Computed values

1. LaAu3Al3 [Pmmn]: r2SCAN interband ε2 (3 eV) 14, interband ε2 (5 eV) 7.3
2. La2Ir3Si [R-3m]: r2SCAN resistivity times mean free path along worst axis 15.2 ×10⁻¹⁶ Ω m²
3. PbPtTeO<sub>6</sub> [P-31c]: r2SCAN hole mass (in the ab plane) 3.6 m_e, hole mass (along c) 1.5 m_e
4. CeAsO<sub>3</sub> [P2<sub>1</sub>/m]: r²SCAN+U electron mass (at 13° from the normal to the bc plane) 5.9 m_e, electron mass (along b) 6.6 m_e, electron mass (at 13° from c) 9.3 m_e
5. Na<sub>2</sub>InAlTe<sub>4</sub> [I-4]: HSE06 theoretical band gap 2.54 eV
6. NiMn5Br12 [C2/m]: r²SCAN+U+rVV10 shifted to the HSE06 gap onset of direct absorption at 1 per μm 3.44 eV, theoretical onset above band gap 0.20 eV, onset of direct absorption at 10 per μm 5.32 eV, direct absorption at 589 nm 0.00 per μm, efficiency of an ideal solar cell 0.5 μm thick by direct absorption 1.4 %
7. RbPaO<sub>3</sub> [Pm-3m]: r2SCAN volume 16.8 Å³/atom
8. Mg4In3Ga2 [C2/m]: r2SCAN colour CIELAB (L*) 91, colour CIELAB (a*) -2, colour CIELAB (b*) -1, colour CIELAB (C*) 2
9. WRu<sub>2</sub>P [P4/mmm]: r2SCAN unscreened plasma energy of free electrons 5.83 eV, least unscreened plasma energy over polarisations 5.57 eV, sunlight absorbed by an opaque piece 40 %, daylight through a 10 nm film 10 %, width of hyperbolic range 0.00 eV, mean interband ε2 from 800 to 2500 nm 24
10. SrLa2Ag3 [P4/mmm]: r2SCAN interband ε2 (0.5 eV) 45, interband ε2 (0.75 eV) 39, interband ε2 (1 eV) 26, interband ε2 (1.25 eV) 15, interband ε2 (1.5 eV) 11, interband ε2 (2 eV) 10
11. Sr<sub>2</sub>Sb [P4/nmm]: r²SCAN+rVV10 mean electron mass 0.65 m_e
12. Cr<sub>2</sub>Si<sub>2</sub>O<sub>7</sub> [C2/m]: r²SCAN+U gap slope with pressure 13.7 meV/GPa, theoretical gap slope with log volume -2.64 eV, theoretical least direct gap slope with log volume -2.77 eV, log moment slope with log volume 0.21, hydrostatic bulk modulus 192 GPa
13. Ba<sub>2</sub>PdCl<sub>6</sub> [P2<sub>1</sub>/c]: r²SCAN+rVV10 hole mass (along c) 2.2 m_e, hole mass (along b) 5.2 m_e
14. Mg<sub>2</sub>Pd<sub>6</sub>BAs [P-1]: r2SCAN quadrupole coupling size (B) 0.153 MHz, highest NQR line (B) 0.085 MHz, field gradient Vzz (As) 6.63 ×10²¹ V/m², field gradient's asymmetry (As) 0.52, quadrupole coupling size (As) 49.9 MHz, highest NQR line (As) 26.0 MHz
15. NiIrZnIn [F-43m]: r2SCAN net moment 0.07 μB/atom
16. BaPtGa<sub>6</sub> [P4/mmm]: r2SCAN resistivity times mean free path along worst axis 40.7 ×10⁻¹⁶ Ω m²
17. Y<sub>4</sub>SiS<sub>3</sub> [Pm-3m]: r2SCAN elastic constant (C11) 215 GPa, elastic constant (C12) 26.8 GPa, elastic constant (C44) 43.1 GPa
18. C<sub>13</sub>H<sub>10</sub>ClI<sub>2</sub>N [C2/c]: r²SCAN+rVV10 electron mass (at 13° from the normal to the bc plane) 0.73 m_e, electron mass (at 13° from c) 3.2 m_e
19. ZrAl<sub>7</sub> [Fm-3m]: r2SCAN unscreened plasma energy of free electrons 6.61 eV, lowest plasmon 16.17 eV, plasmonic quality −ε1/ε2 at 633 nm 1.2, sunlight absorbed by an opaque piece 22 %, daylight through a 10 nm film 20 %, mean interband ε2 from 800 to 2500 nm 71
20. Mg<sub>2</sub>NiGa<sub>3</sub> [Cmcm]: r2SCAN (remark: metallic, and in good metals electrons carry most of the heat) bulk over shear modulus 2.36, longitudinal sound speed 4.94 km/s, transverse sound speed 2.57 km/s, mean sound speed 2.88 km/s, Debye temperature 341 K, minimum lattice thermal conductivity 0.89 W/(m K)
21. Na<sub>2</sub>BiSbO<sub>4</sub> [C2]: HSE06 theoretical band gap 2.03 eV
22. Ni<sub>2</sub>MnS<sub>4</sub> [Imma]: r2SCAN plasma frequency 2.59 eV, rms Fermi velocity 3.24 ×10⁵ m/s, resistivity times mean free path 26.9 ×10⁻¹⁶ Ω m², lowest plasma frequency 2.48 eV, highest plasma frequency 2.68 eV, resistivity times mean free path along best axis 24.0 ×10⁻¹⁶ Ω m²
23. K2HgTiO4 [C2]: r²SCAN shifted to the HSE06 gap refractive index at 589 nm (along b) 1.83, refractive index at 589 nm (at 6° from a) 1.83, refractive index at 589 nm (nearly perpendicular to the ab plane) 1.99
24. CsBe<sub>2</sub>Cl<sub>5</sub> [C2]: r²SCAN + SOC valence spin splitting 22 meV, valence spin splitting coefficient α 0.18 eV Å, conduction spin splitting 0.00 meV